Simulation summary

crystal & symmetry & theory & effective LO phonon energy ħω_LO [meV] \\
\hline
CuPt-ordered GaAlAs2 & - & DFT-r2SCAN & 41 \\
AgGaOS & #14 & DFT-r2SCAN & 33 \\
La2ReO5 (lanthanum rhenium oxide) & #87 & DFT-r2SCAN & 58 \\
MgZnO2 & Pmc21 & DFT-r2SCAN & 77 \\
delafossite CuRhO2 & - & DFT-r2SCAN & 76 \\
Na3ScF6 (sodium scandium fluoride) & #14 & DFT-r2SCAN & 32 \\
CuInSiSe4 & I-4 & r2SCAN+rVV10 and r2SCAN & 25 \\
Mg2TeSe & Cm & r2SCAN+rVV10 and r2SCAN & 39 \\
MgZn7O8 & Cm & DFT-r2SCAN & 71 \\
Cu2BeSnS4 (copper beryllium tin sulfide) & #121 & DFT-r2SCAN & 42 \\
RbAuSe & Cmcm & r2SCAN+rVV10 and r2SCAN & 13 \\
BiWSbO6 & #5 & DFT-r2SCAN & 55 \\
SrCuAlSe3 & P21/m & DFT-r2SCAN & 29 \\
Sr2GaVO6 & Fm-3m & DFT-r2SCAN & 79 \\
PoO2 & #225 & DFT-r2SCAN & 64 \\
SrCaZnP2 (strontium calcium zinc phosphide) & #36 & DFT-r2SCAN & 34 \\
BaP3 (barium phosphide) & #12 & r2SCAN+rVV10 and r2SCAN & 21 \\
K3SiTe3 & #12 & r2SCAN+rVV10 and r2SCAN & 17 \\
BiSbS3 & #12 & r2SCAN+rVV10 and r2SCAN & 23 \\
CaYAsSe & R3m & r2SCAN+rVV10 and r2SCAN & 30 \\
Y2Ag2Te3S & Cm & r2SCAN+rVV10 and r2SCAN & 23 \\
rocksalt SrS & - & r2SCAN+rVV10 and r2SCAN & 36 \\
CdSiAsP & Cc & DFT-r2SCAN & 33 \\
BaAl4As2O12 & I4/m & DFT-r2SCAN & 72 \\
rhombohedral ZnIn2S4 & R3m & r2SCAN+rVV10 and r2SCAN & 33 \\
BaSrZnP2 (barium strontium zinc phosphide) & #36 & r2SCAN+rVV10 and r2SCAN & 31 \\
AgIn5Se4S4 & #111 & r2SCAN+rVV10 and r2SCAN & 24 \\
Ba2YGaS5 (barium yttrium gallium sulfide) & #36 & r2SCAN+rVV10 and r2SCAN & 31 \\
MgCd3Te4 (magnesium cadmium telluride) & #215 & r2SCAN+rVV10 and r2SCAN & 22 \\
Ag2Al2Te3S & #5 & r2SCAN+rVV10 and r2SCAN & 31 \\
YScTeO6 & #163 & DFT-r2SCAN & 69 \\
MgCdSi2As4 & I-4 & DFT-r2SCAN & 34 \\